- Pt2Cu2AsPS4 [Cm], at 12 GPa: DFT (r2SCAN) volume 15.7 A^3/atom
- Cr3Co4Zn [R-3m]: MACE-MPA-0 (machine-learned potential) volume 11.7 A^3/atom
- Li2Tl2STe3 [C2], +1% biaxial strain in the (001) plane: MACE-MPA-0 (machine-learned potential) volume 31.8 A^3/atom
- V6IrAl [Pm-3]: MS-B86bl volume 13.5 A^3/atom